Relaxed structures from a DFT study of B on Si's site at the C core of the Frank partial of vacancy type in SiC (P63mc)

They can include metastable forms and reference structures, such as a clean host or a free molecule. Learned potentials proposed many of the starting structures, and made any amorphous part.

The defect in the dipole's cell (BC360Si359, charge -1), relaxed in r2SCAN:
720
Lattice="15.9459 -19.0004 0.0069 16.0182 19.0004 0.1043 0 0 12.3107" pbc="T T T"
Si 21.265 -10.891 0.048
C 15.936 -9.074 0.032
C 14.198 -6.489 0.047
C 21.253 -8.999 0.054
Si 19.474 -8.437 0.051
Si 24.798 -8.046 0.065
C 19.482 -6.547 0.071
Si 15.983 -5.93 0.066
Si 21.237 -5.868 0.075
C 16.034 -4.06 0.101
C 21.255 -4 0.094
C 10.716 -3.716 0.061
Si 17.796 -3.437 0.108
Si 12.55 -3.338 0.098
C 17.875 -1.564 0.148
C 8.956 2.831 0.114
Si 10.708 3.722 0.148
Si 21.246 3.993 0.146
Si 16.026 4.055 0.149
C 10.678 5.59 0.114
Si 7.114 5.729 0.071
C 16.007 5.93 0.122
C 21.273 5.854 0.107
Si 12.447 6.365 0.117
Si 17.767 6.574 0.115
C 7.126 7.645 0.067
C 12.465 8.247 0.096
C 17.767 8.467 0.092
Si 10.656 8.673 0.087
Si 15.99 9.08 0.092
C 10.662 10.558 0.067
C 12.696 -1.514 0.18
Si 10.978 -0.876 0.219
Si 16.133 -0.935 0.156
Si 21.359 -0.913 0.15
C 16.123 0.93 0.187
Si 14.382 1.547 0.198
Si 19.537 1.552 0.219
C 14.289 3.407 0.157
C 19.49 3.424 0.154
C 11.012 0.912 0.273
C 21.275 0.917 0.302
Si 9.157 0.964 0.349
C 25.257 0.461 1.347
C 7.995 -3.316 1.397
Si 4.489 -2.256 1.434
C 4.555 -0.289 1.429
Si 0.791 0.327 1.44
C 16.776 -16.749 1.481
C 18.612 -14.196 1.53
C 13.23 -14.036 1.505
Si 15.029 -13.487 1.519
C 15.04 -11.569 1.546
C 9.728 -11.097 1.519
Si 13.284 -10.821 1.538
C 7.944 -8.384 1.502
Si 11.513 -8.146 1.538
C 6.165 -5.667 1.48
Si 7.97 -5.21 1.46
C 2.644 -2.878 1.453
Si 24.229 -1.104 1.54
C 30.89 -0.304 1.546
Si 27.184 0.532 1.483
C 6.287 2.196 1.53
Si 2.659 2.881 1.486
Si 20.405 -13.521 1.555
C 20.398 -11.588 1.578
Si 18.607 -10.997 1.566
C 18.598 -9.096 1.583
C 13.266 -8.931 1.555
C 23.924 -8.752 1.602
Si 16.83 -8.457 1.578
Si 22.119 -8.309 1.598
C 16.846 -6.568 1.602
C 22.119 -6.439 1.611
C 11.523 -6.267 1.554
Si 18.611 -5.937 1.613
Si 13.34 -5.832 1.588
Si 23.866 -5.714 1.602
C 18.649 -4.064 1.64
C 13.402 -3.985 1.632
C 23.845 -3.892 1.599
Si 15.183 -3.418 1.645
Si 20.398 -3.405 1.641
Si 9.807 -3.01 1.597
Si 25.498 -2.978 1.594
C 29.11 -2.933 1.57
B 6.103 0.344 1.579
C 27.362 2.522 1.567
Si 29.185 3.027 1.581
Si 8.001 3.25 1.639
Si 23.875 3.803 1.578
C 8.017 5.191 1.621
C 23.93 5.649 1.59
Si 25.751 6.006 1.604
Si 9.765 6.079 1.645
Si 20.412 6.513 1.643
C 9.793 7.97 1.628
Si 7.98 8.366 1.607
C 15.121 8.422 1.634
C 20.416 8.396 1.622
Si 23.992 8.729 1.609
Si 13.326 8.937 1.63
Si 18.655 9.084 1.626
C 13.319 10.839 1.609
C 18.643 10.983 1.608
Si 11.51 11.294 1.603
Si 22.202 11.427 1.603
Si 16.861 11.641 1.605
C 11.496 13.211 1.591
C 16.848 13.565 1.586
Si 13.219 14.088 1.583
Si 18.65 14.194 1.58
Si 14.975 16.757 1.56
C 15.279 -1.553 1.692
C 20.492 -1.544 1.682
Si 13.548 -0.916 1.714
Si 18.732 -0.936 1.691
C 13.557 0.926 1.743
C 18.695 0.929 1.747
Si 16.955 1.562 1.725
C 11.668 3.313 1.696
C 16.893 3.439 1.691
C 22.09 3.362 1.69
Si 13.398 3.983 1.689
Si 18.638 4.058 1.688
C 13.366 5.836 1.66
C 18.638 5.934 1.657
Si 15.119 6.534 1.656
C 9.923 -1.18 1.785
Si 11.805 1.495 1.784
Si 22.165 1.516 1.88
C 8.702 -0.041 1.982
C 7.188 -0.452 2.464
Si 24.476 1.276 2.833
Si 7.162 -2.46 2.858
C 14.035 -16.69 3.012
Si 15.869 -16.096 3.025
Si 12.379 -13.296 3.048
Si 8.845 -7.842 3.039
C 8.833 -5.946 3.016
Si 5.317 -4.931 3.01
C 5.344 -2.991 2.976
C 1.705 -0.318 2.975
C 28.056 -0.269 3.045
Si 3.547 0.322 2.953
C 3.562 2.251 3.028
Si 5.383 2.912 3.042
C 15.909 -14.17 3.055
Si 17.71 -13.554 3.071
C 17.715 -11.634 3.098
C 12.381 -11.383 3.072
Si 15.941 -10.968 3.091
Si 21.263 -10.889 3.125
Si 10.635 -10.566 3.061
C 15.935 -9.073 3.11
C 21.252 -8.998 3.132
C 10.599 -8.677 3.07
Si 14.178 -8.365 3.1
Si 19.474 -8.436 3.128
Si 24.797 -8.046 3.142
C 14.199 -6.489 3.124
C 19.482 -6.547 3.149
C 24.8 -6.173 3.14
Si 15.983 -5.929 3.143
Si 10.66 -5.568 3.089
Si 26.522 -5.271 3.136
C 10.711 -3.707 3.133
Si 22.992 -3.318 3.137
C 26.493 -3.34 3.13
Si 28.159 -2.334 3.104
C 23.156 -1.421 3.111
Si 29.959 0.357 3.081
C 24.695 3.095 3.096
Si 26.541 3.327 3.115
C 5.372 4.877 3.09
C 26.598 5.249 3.139
Si 7.112 5.735 3.144
Si 23.072 6.334 3.14
C 7.125 7.648 3.143
C 23.075 8.208 3.147
C 10.662 10.558 3.144
C 21.304 10.854 3.145
C 15.975 10.984 3.148
Si 14.175 11.552 3.143
Si 19.54 11.597 3.143
C 14.148 13.494 3.125
C 19.531 13.516 3.124
Si 15.932 14.193 3.121
C 15.904 16.121 3.102
Si 17.732 16.76 3.092
Si 21.237 -5.867 3.153
C 16.034 -4.059 3.178
C 21.255 -4 3.172
Si 17.796 -3.437 3.185
Si 12.547 -3.336 3.172
C 17.876 -1.564 3.224
C 12.686 -1.511 3.25
Si 16.133 -0.935 3.231
Si 21.36 -0.913 3.227
C 8.976 2.855 3.199
C 14.289 3.408 3.232
C 19.49 3.424 3.232
Si 10.72 3.733 3.224
Si 21.246 3.993 3.224
Si 16.026 4.056 3.225
C 10.682 5.596 3.192
C 16.007 5.93 3.199
C 21.273 5.854 3.184
Si 12.45 6.368 3.194
Si 17.767 6.574 3.192
C 12.465 8.249 3.174
C 17.767 8.467 3.169
Si 10.656 8.673 3.163
Si 21.32 8.964 3.157
Si 15.99 9.08 3.168
Si 10.967 -0.874 3.289
C 11.024 0.913 3.349
C 16.122 0.931 3.262
Si 14.382 1.548 3.271
Si 19.538 1.553 3.296
C 21.275 0.917 3.38
Si 9.195 1.008 3.433
Si 6.328 0.263 4.291
C 25.256 0.462 4.426
Si 7.97 -5.205 4.53
C 7.995 -3.294 4.464
C 2.627 -2.895 4.531
Si 4.458 -2.292 4.506
C 4.473 -0.343 4.454
Si 0.782 0.328 4.52
C 16.771 -16.749 4.562
C 18.609 -14.193 4.61
C 13.229 -14.036 4.583
Si 15.029 -13.487 4.598
Si 20.401 -13.515 4.634
C 15.04 -11.568 4.624
C 9.728 -11.097 4.596
Si 18.606 -10.995 4.644
Si 13.284 -10.821 4.616
C 13.265 -8.93 4.632
C 7.944 -8.382 4.578
Si 11.513 -8.145 4.614
C 11.522 -6.265 4.628
C 6.166 -5.664 4.556
C 29.109 -2.934 4.648
Si 24.229 -1.104 4.618
C 30.886 -0.304 4.626
Si 27.184 0.532 4.561
C 6.33 2.304 4.575
C 27.361 2.522 4.645
Si 2.652 2.885 4.567
Si 14.973 16.756 4.638
C 20.398 -11.585 4.657
C 18.598 -9.095 4.661
C 23.924 -8.751 4.68
Si 16.83 -8.456 4.655
Si 22.118 -8.308 4.676
C 16.846 -6.567 4.679
C 22.119 -6.439 4.689
Si 18.611 -5.937 4.69
Si 13.34 -5.831 4.664
Si 23.866 -5.714 4.679
C 18.65 -4.064 4.717
C 13.402 -3.983 4.706
C 23.845 -3.892 4.677
Si 15.184 -3.418 4.721
Si 20.398 -3.405 4.719
Si 9.816 -3.008 4.673
Si 25.498 -2.978 4.672
Si 29.184 3.027 4.66
Si 8.028 3.302 4.71
Si 23.874 3.803 4.656
C 8.023 5.215 4.698
C 23.93 5.649 4.667
C 13.368 5.838 4.737
C 18.638 5.934 4.735
Si 25.751 6.006 4.681
Si 9.771 6.089 4.722
Si 15.121 6.535 4.734
Si 20.412 6.513 4.721
C 9.795 7.976 4.706
Si 7.979 8.368 4.684
C 15.122 8.423 4.712
C 20.416 8.396 4.7
Si 23.992 8.73 4.687
Si 13.327 8.938 4.708
Si 18.654 9.083 4.703
C 13.319 10.839 4.686
C 18.642 10.982 4.686
Si 11.51 11.294 4.68
Si 22.203 11.427 4.681
Si 16.859 11.638 4.683
C 11.496 13.211 4.668
C 16.842 13.559 4.664
Si 13.218 14.087 4.661
Si 18.641 14.182 4.658
C 15.279 -1.553 4.766
C 20.493 -1.544 4.76
Si 13.548 -0.916 4.786
Si 18.733 -0.936 4.767
C 13.564 0.925 4.818
C 18.695 0.929 4.824
Si 16.956 1.563 4.801
C 11.674 3.316 4.772
C 16.893 3.44 4.768
C 22.089 3.362 4.767
Si 13.403 3.985 4.766
Si 18.638 4.058 4.766
C 9.956 -1.181 4.865
Si 11.818 1.5 4.861
Si 22.165 1.516 4.958
C 8.764 -0.071 5.08
C 7.283 -0.554 5.648
Si 24.476 1.276 5.911
Si 7.185 -2.496 5.968
C 1.711 -0.32 6.05
Si 3.56 0.312 6.021
C 14.035 -16.69 6.092
Si 15.868 -16.096 6.105
C 15.908 -14.17 6.134
Si 12.379 -13.296 6.126
Si 10.635 -10.566 6.138
C 10.599 -8.676 6.146
Si 8.845 -7.84 6.115
C 8.833 -5.941 6.09
Si 5.317 -4.935 6.089
C 5.348 -2.993 6.052
C 28.056 -0.27 6.124
C 3.577 2.244 6.095
Si 5.396 2.917 6.119
Si 17.709 -13.553 6.151
C 17.714 -11.634 6.177
C 12.381 -11.383 6.15
Si 15.941 -10.968 6.169
Si 21.262 -10.886 6.204
C 15.935 -9.073 6.187
C 21.252 -8.996 6.21
Si 14.178 -8.365 6.177
Si 19.473 -8.435 6.206
Si 24.798 -8.045 6.22
C 14.199 -6.489 6.2
C 19.482 -6.546 6.227
C 24.8 -6.172 6.218
Si 15.983 -5.929 6.22
Si 21.237 -5.867 6.231
Si 10.662 -5.569 6.165
Si 26.522 -5.271 6.214
C 21.255 -4 6.25
C 10.715 -3.709 6.208
Si 12.552 -3.337 6.248
Si 22.992 -3.318 6.215
C 26.493 -3.34 6.208
Si 28.159 -2.334 6.182
C 23.156 -1.421 6.189
Si 29.958 0.357 6.161
C 24.695 3.095 6.174
Si 26.541 3.327 6.193
C 5.375 4.879 6.167
C 26.598 5.249 6.216
Si 7.113 5.743 6.225
Si 23.072 6.334 6.218
C 7.124 7.652 6.222
C 23.075 8.207 6.223
C 17.767 8.467 6.247
Si 10.657 8.676 6.242
Si 21.32 8.964 6.234
Si 15.99 9.08 6.247
C 10.662 10.559 6.222
C 21.305 10.854 6.222
C 15.974 10.983 6.226
Si 14.174 11.552 6.222
Si 19.539 11.595 6.221
C 14.148 13.494 6.203
C 19.531 13.514 6.201
Si 15.93 14.191 6.2
C 15.903 16.119 6.181
Si 17.73 16.756 6.173
C 16.035 -4.059 6.253
Si 17.797 -3.437 6.262
C 17.877 -1.564 6.3
C 12.701 -1.513 6.328
Si 16.136 -0.935 6.307
Si 21.359 -0.913 6.305
C 16.125 0.93 6.339
Si 14.386 1.548 6.348
C 8.984 2.859 6.271
C 14.291 3.409 6.31
C 19.49 3.424 6.309
Si 10.728 3.737 6.301
Si 21.245 3.993 6.302
Si 16.027 4.056 6.304
C 10.685 5.599 6.268
C 16.008 5.931 6.277
C 21.273 5.854 6.262
Si 12.453 6.37 6.272
Si 17.767 6.574 6.27
C 12.466 8.25 6.251
Si 10.989 -0.873 6.372
C 11.046 0.916 6.426
Si 19.537 1.552 6.374
C 21.274 0.917 6.457
Si 9.224 1.015 6.517
Si 6.353 0.241 7.373
C 4.49 -0.349 7.523
C 25.256 0.461 7.504
C 16.778 -16.75 7.638
C 6.168 -5.666 7.634
Si 7.974 -5.211 7.615
C 8.003 -3.309 7.556
C 2.632 -2.895 7.609
Si 4.467 -2.296 7.587
Si 0.791 0.326 7.598
Si 27.184 0.532 7.64
C 6.343 2.293 7.641
Si 2.662 2.879 7.642
C 18.613 -14.197 7.686
C 13.229 -14.036 7.661
Si 15.029 -13.487 7.676
Si 20.403 -13.516 7.714
C 15.04 -11.569 7.702
C 20.398 -11.586 7.735
C 9.728 -11.097 7.674
Si 18.606 -10.995 7.723
Si 13.285 -10.821 7.693
C 18.598 -9.095 7.739
C 13.266 -8.931 7.709
Si 16.83 -8.456 7.733
C 7.944 -8.384 7.654
Si 11.514 -8.147 7.691
C 11.525 -6.268 7.703
Si 13.342 -5.833 7.74
Si 25.498 -2.978 7.75
C 29.11 -2.933 7.726
Si 24.229 -1.105 7.696
C 30.891 -0.305 7.704
C 27.362 2.522 7.723
Si 29.184 3.027 7.738
Si 23.874 3.803 7.734
C 23.93 5.649 7.745
C 11.496 13.212 7.747
C 16.843 13.559 7.742
Si 13.218 14.087 7.739
Si 18.643 14.182 7.737
Si 14.974 16.756 7.717
C 23.924 -8.75 7.758
Si 22.118 -8.309 7.754
C 16.845 -6.567 7.757
C 22.118 -6.439 7.767
Si 18.611 -5.937 7.769
Si 23.866 -5.714 7.757
C 18.648 -4.064 7.796
C 13.407 -3.986 7.781
C 23.845 -3.892 7.754
Si 15.187 -3.418 7.797
Si 20.398 -3.405 7.797
Si 9.824 -3.012 7.751
C 15.288 -1.555 7.843
C 20.492 -1.544 7.838
Si 18.732 -0.937 7.845
Si 8.035 3.297 7.787
C 16.892 3.439 7.847
C 22.089 3.362 7.845
Si 13.405 3.986 7.845
Si 18.637 4.057 7.844
C 8.026 5.213 7.774
C 13.369 5.838 7.815
C 18.638 5.934 7.813
Si 25.751 6.006 7.759
Si 9.773 6.089 7.8
Si 15.121 6.535 7.812
Si 20.412 6.513 7.799
C 9.795 7.976 7.783
Si 7.98 8.369 7.763
C 15.122 8.423 7.79
C 20.416 8.396 7.778
Si 23.992 8.729 7.763
Si 13.327 8.938 7.787
Si 18.654 9.083 7.782
C 13.319 10.839 7.765
C 18.643 10.982 7.764
Si 11.51 11.295 7.759
Si 22.203 11.426 7.759
Si 16.859 11.637 7.762
C 9.972 -1.184 7.934
Si 13.561 -0.917 7.863
C 13.572 0.925 7.896
C 18.694 0.928 7.903
Si 11.829 1.501 7.942
Si 16.954 1.562 7.88
C 11.677 3.317 7.851
Si 22.165 1.516 8.036
C 8.785 -0.069 8.141
C 7.311 -0.545 8.716
Si 24.476 1.277 8.989
C 5.359 -2.988 9.133
Si 7.202 -2.482 9.068
C 1.724 -0.321 9.128
Si 3.58 0.31 9.106
C 14.037 -16.69 9.168
Si 15.872 -16.097 9.182
C 15.91 -14.171 9.211
Si 17.712 -13.556 9.228
Si 12.379 -13.296 9.204
C 12.382 -11.383 9.228
Si 15.942 -10.969 9.246
Si 10.636 -10.567 9.216
C 10.601 -8.679 9.224
Si 8.848 -7.847 9.192
C 8.84 -5.956 9.166
Si 10.666 -5.575 9.241
Si 5.322 -4.93 9.169
C 28.059 -0.269 9.202
Si 29.963 0.357 9.239
C 3.584 2.241 9.171
Si 5.406 2.905 9.201
C 5.379 4.872 9.242
C 17.715 -11.636 9.254
Si 21.263 -10.889 9.283
C 15.936 -9.073 9.265
C 21.252 -8.998 9.288
Si 14.178 -8.366 9.256
Si 19.474 -8.436 9.284
Si 24.798 -8.046 9.298
C 14.198 -6.489 9.279
C 19.482 -6.547 9.305
C 24.8 -6.173 9.296
Si 15.983 -5.929 9.299
Si 21.237 -5.867 9.308
Si 26.522 -5.271 9.292
C 16.034 -4.059 9.333
C 21.254 -4 9.327
C 10.726 -3.718 9.28
Si 17.796 -3.437 9.341
Si 12.559 -3.34 9.324
Si 22.992 -3.318 9.292
C 26.494 -3.34 9.286
Si 28.16 -2.334 9.26
C 23.156 -1.421 9.267
C 8.983 2.85 9.35
C 24.694 3.095 9.252
Si 26.541 3.327 9.271
C 26.598 5.249 9.294
C 10.684 5.596 9.347
Si 7.115 5.739 9.303
C 21.273 5.854 9.34
Si 23.072 6.334 9.296
Si 17.767 6.574 9.348
C 7.125 7.65 9.299
C 12.466 8.249 9.329
C 23.075 8.208 9.301
C 17.767 8.467 9.325
Si 10.657 8.675 9.32
Si 21.321 8.964 9.312
Si 15.99 9.08 9.325
C 10.662 10.559 9.3
C 21.305 10.853 9.3
C 15.975 10.983 9.305
Si 14.175 11.552 9.3
Si 19.541 11.597 9.299
C 14.149 13.494 9.281
C 19.534 13.516 9.279
Si 15.932 14.192 9.278
C 15.906 16.12 9.258
Si 17.736 16.756 9.253
C 17.876 -1.564 9.38
C 12.717 -1.518 9.4
Si 11.011 -0.878 9.441
Si 16.134 -0.936 9.388
Si 21.359 -0.913 9.383
C 16.124 0.93 9.42
Si 14.384 1.547 9.431
C 14.289 3.407 9.39
C 19.49 3.423 9.387
Si 10.725 3.732 9.381
Si 21.245 3.993 9.379
Si 16.026 4.055 9.383
C 16.007 5.93 9.355
Si 12.451 6.368 9.35
C 11.053 0.912 9.499
C 21.274 0.917 9.535
Si 19.536 1.552 9.452
Si 9.228 0.998 9.591
Si 6.376 0.219 10.518
C 8.028 -3.345 10.627
C 4.503 -0.347 10.62
C 25.257 0.461 10.581
C 16.781 -16.75 10.715
C 13.23 -14.036 10.738
C 7.946 -8.383 10.733
C 6.171 -5.665 10.713
Si 7.983 -5.224 10.689
C 2.637 -2.892 10.687
Si 4.479 -2.287 10.669
Si 0.804 0.326 10.679
Si 27.185 0.532 10.716
C 6.342 2.291 10.728
Si 2.666 2.877 10.719
C 18.615 -14.199 10.763
Si 15.029 -13.487 10.753
Si 20.41 -13.529 10.794
C 15.04 -11.569 10.779
C 20.401 -11.593 10.814
C 9.729 -11.097 10.752
Si 18.609 -10.999 10.8
Si 13.285 -10.821 10.771
C 18.599 -9.097 10.816
C 13.266 -8.931 10.787
C 23.924 -8.752 10.836
Si 16.83 -8.457 10.811
Si 22.119 -8.309 10.831
Si 11.514 -8.146 10.77
C 16.846 -6.568 10.835
C 22.119 -6.439 10.844
C 11.523 -6.268 10.785
Si 18.611 -5.937 10.846
Si 13.34 -5.832 10.821
Si 23.866 -5.714 10.835
C 23.845 -3.892 10.832
Si 9.838 -3.029 10.822
Si 25.498 -2.978 10.827
C 29.112 -2.932 10.804
Si 24.229 -1.104 10.773
C 30.898 -0.304 10.782
C 27.362 2.522 10.8
Si 29.185 3.027 10.815
Si 23.874 3.803 10.812
C 23.93 5.649 10.823
Si 25.751 6.006 10.837
Si 7.98 8.366 10.841
Si 23.993 8.729 10.842
C 13.319 10.839 10.843
C 18.644 10.983 10.842
Si 11.51 11.294 10.837
Si 22.204 11.428 10.837
Si 16.86 11.639 10.839
C 11.497 13.212 10.824
C 16.845 13.561 10.82
Si 13.219 14.088 10.817
Si 18.646 14.186 10.815
Si 14.977 16.757 10.795
C 18.648 -4.064 10.874
C 13.403 -3.985 10.865
Si 15.184 -3.418 10.878
Si 20.398 -3.405 10.875
C 15.282 -1.554 10.926
C 20.492 -1.544 10.916
Si 13.551 -0.919 10.948
Si 18.732 -0.937 10.924
Si 8.024 3.29 10.864
C 11.669 3.312 10.933
C 16.893 3.439 10.925
C 22.089 3.362 10.923
Si 13.398 3.982 10.925
Si 18.637 4.057 10.922
C 8.026 5.21 10.851
C 13.366 5.836 10.894
C 18.638 5.934 10.891
Si 9.769 6.085 10.878
Si 15.119 6.534 10.89
Si 20.412 6.513 10.877
C 9.795 7.974 10.861
C 15.121 8.422 10.868
C 20.416 8.396 10.855
Si 13.326 8.937 10.865
Si 18.655 9.084 10.86
C 10.015 -1.208 10.991
C 13.563 0.923 10.98
C 18.694 0.928 10.981
Si 11.814 1.494 11.027
Si 16.955 1.562 10.959
Si 22.165 1.516 11.113
C 8.814 -0.138 11.185
C 7.415 -0.677 11.66
Si 7.213 -2.47 12.097
Si 24.476 1.276 12.066
C 14.037 -16.69 12.245
Si 5.324 -4.919 12.246
C 5.365 -2.975 12.21
C 1.738 -0.318 12.215
Si 3.61 0.322 12.204
Si 15.872 -16.097 12.257
C 15.91 -14.171 12.287
Si 17.711 -13.556 12.304
Si 12.379 -13.296 12.281
C 17.715 -11.636 12.331
C 12.382 -11.383 12.305
Si 15.942 -10.969 12.323
Si 10.635 -10.566 12.294
C 10.6 -8.678 12.303
Si 14.178 -8.366 12.333
Si 8.847 -7.845 12.274
C 8.835 -5.952 12.252
Si 10.662 -5.573 12.325
Si 28.159 -2.334 12.337
C 23.156 -1.421 12.344
C 28.058 -0.269 12.278
Si 29.962 0.357 12.314
C 3.579 2.244 12.251
Si 5.406 2.867 12.294
C 24.695 3.095 12.329
Si 26.541 3.327 12.348
C 5.383 4.856 12.329
C 15.908 16.123 12.336
Si 17.741 16.761 12.329
C 24.8 -6.173 12.373
Si 26.522 -5.271 12.369
Si 22.992 -3.318 12.37
C 26.494 -3.34 12.363
C 26.598 5.249 12.372
Si 23.072 6.334 12.373
C 23.075 8.208 12.379
Si 21.321 8.964 12.39
C 21.305 10.853 12.378
C 15.975 10.985 12.382
Si 14.175 11.552 12.377
Si 19.543 11.6 12.377
C 14.15 13.495 12.359
C 19.537 13.521 12.357
Si 15.934 14.194 12.355
